Calculations on Si-Si cleavage by HF$_{2}$⁻(aq) in SiGe modeled as the Si(GeH$_{3}$)(SiH$_{3}$)(OH)-SiH$_{3}$ cluster (extra explicit waters: 3, etchant: 1 M, mechanism: associative) with LC-ωPBE-D3(BJ)/SMD//B3LYP-D4 (remark: this method missed its lab check; rough, as its top isn't a saddle) yield a Gibbs energy of activation at 25 °C taken as the largest increase from the reactants or any preceding minimum of 93.2 kJ/mol and a log10 of the reaction rate per bond in 1/s from the Eyring equation at 25 °C with 1 M etchant of -3.5.
With LC-ωPBE-D3(BJ)/SMD//B3LYP-D4, we obtain for aqueous-phase scission of the germanium–oxygen bond in GeCl(OH)$_{2}$-OGeH$_{3}$ (a molecular model for GeO$_{2}$) by HF (extra explicit waters: 3, etchant: 1 M, mechanism: associative) (remark: this method missed its lab check) a Gibbs energy of activation at 25 °C taken as the largest increase from the reactants or any preceding minimum of 39.2 kJ/mol and a log10 of the reaction rate per bond in 1/s from the Eyring equation at 25 °C with 1 M etchant of 5.9.
With PBE0-D3(BJ)/SMD//B3LYP-D4, we obtain for the aqueous cleavage of the Si-N bond of Si(OH)2-NH in the ring Si(OH)2NH(SiH2NH) (a cluster model of silicon nitride) by water (3 additional explicit water molecules, pure water, associative mechanism) (remark: this method missed its lab check; ωB97M-V's Si-N barriers are far below those from measured etch rates) a Gibbs energy of activation at 25 °C taken as the largest increase from the reactants or any preceding minimum of 43.3 kJ/mol and a lg(k/s⁻¹) per bond from Eyring theory in pure H2O at 25 °C of 5.2.
Calculations on Si–O bond cleavage by H$_{3}$PO$_{4}$ in the low-k organosilicate cluster model Si(OSiH$_{3}$)$_{2}$(CH$_{3}$)-OSiH$_{3}$ in aqueous solution (extra explicit waters: 3, etchant: 1 M, mechanism: associative) with ωB97M-V/C-PCM//B3LYP-D4 (remark: this method missed its lab check) yield a Gibbs energy of activation at 25 °C taken as the largest increase from the reactants or any preceding minimum of 95.3 kJ/mol and a log10 of the reaction rate per bond in 1/s from the Eyring equation at 25 °C with 1 M etchant of -3.9.